First-principles data

Calculations on InB3AsSb3 (Amm2, #38) with PBEsol (remark: doubtful) yield an extinction coefficient at 589 nm of 0.613.

Calculations on Ca4Al2Ge2AsP (Pm) with r²SCANh (remark: doubtful) yield an extinction coefficient at 589 nm of 0.437.

With PBEsol, we obtain for Ga4N2AsSb (P-4m2, #115) an extinction coefficient at 589 nm of 0.592, a refractive index at 193 nm of 1.597 and an extinction coefficient at 193 nm of 2.259.

Calculations on P4Se2S3 (C2/c, #15) with HSE06+D3(BJ) (remark: doubtful) yield an extinction coefficient at 589 nm of 0.354.

With r2SCAN, we obtain for VNiGe (P-6m2, #187) (remark: doubtful: two programs disagree under PBEsol) an extinction coefficient at 589 nm of 2.512.

With r2SCAN, we obtain for CaYPd4Si2P2 (P4mm, #99) (+3% uniaxial strain along [110]) (remark: doubtful) an extinction coefficient at 589 nm of 2.381.

With PBEsol, we obtain for Mo4GeC2P (P-6m2) (remark: doubtful: two programs disagree under PBEsol) an extinction coefficient at 589 nm of 3.787.

Calculations on Li4CdN2 (C2/m, #12) (+2.4% biaxial strain in the (0001) plane, other dimensions held) with r²SCAN+D4 (remark: doubtful) yield an extinction coefficient at 589 nm of 0.211.

Calculations on In3GaAs3Bi (P4/mmm, #123) with PBEsol (remark: doubtful: two programs disagree under PBEsol) yield an extinction coefficient at 589 nm of 5.593.

With r²SCAN+rVV10, we obtain for orthorhombic GeS (Pnma) (+5.4% shear strain between [010] and [001]) (remark: doubtful) an extinction coefficient at 589 nm of 0.420.

Calculations on Ru2Si (P-62m, #189) with r2SCAN (remark: doubtful: two programs disagree under PBEsol) yield an extinction coefficient at 589 nm of 4.062 and an extinction coefficient at 193 nm of 1.937.

With DSH, we obtain for Na2TeF6 (P-31m) (P-31m order with 33% unlike pairs) an extinction coefficient at 589 nm of 0.000.

Calculations on Rh8CuNi (P4/mmm) with r2SCAN (remark: doubtful: two programs disagree under PBEsol) yield an extinction coefficient at 589 nm of 5.852.

With PBEsol, we obtain for In3Al3PSb5 (Pmm2, #25) (remark: doubtful) an extinction coefficient at 589 nm of 5.425 and a refractive index at 193 nm of 0.432.

Calculations on Ag4C4N4Te3S (Pm, #6) (+1.5% biaxial strain in the (001) plane) with Hartree-Fock (remark: doubtful) yield an extinction coefficient at 589 nm of 0.000.

Calculations on Ag2Bi2ZrO4Se2 (I4/mmm, #139) (-0.75% biaxial strain in the (001) plane) with HSE06 (remark: doubtful) yield an extinction coefficient at 589 nm of 0.224.

Calculations on Ca3Ga3Sn2VO14 (P321, #150) (on the lattice of Ca3Al3Sn2VO14) with PBEsol (remark: doubtful) yield an extinction coefficient at 589 nm of 0.222.

With SOGGA11-X, we obtain for CuF3 (C2/m, #12) (+4.5% shear strain between [010] and [001]) an extinction coefficient at 589 nm of 0.000.

With RS-DDH, we obtain for orthorhombic SiS2 (-4.5% biaxial strain in the (010) plane) an extinction coefficient at 589 nm of 0.000.

With PBEsol, we obtain for TaPd7 (C2/m, #12) (remark: doubtful: two programs disagree under PBEsol) an extinction coefficient at 589 nm of 4.422.

With PBEsol, we obtain for AuInS2 (Pna2_1, #33) (remark: doubtful: two programs disagree under PBEsol) an extinction coefficient at 589 nm of 0.415.

Calculations on InGa3PSb3 (Amm2, #38) (-1.5% biaxial strain in the (100) plane) with TASK (remark: doubtful) yield an extinction coefficient at 589 nm of 0.461.

With r2SCAN, we obtain for Ru4Pd4Ni (I4/mmm, #139) (+3% uniaxial strain along [001]) (remark: doubtful: two programs disagree under PBEsol) an extinction coefficient at 589 nm of 5.699.

With PBEsol, we obtain for Zr4Ru (R-3m, #166) (remark: doubtful: two programs disagree under PBEsol) an extinction coefficient at 589 nm of 3.666.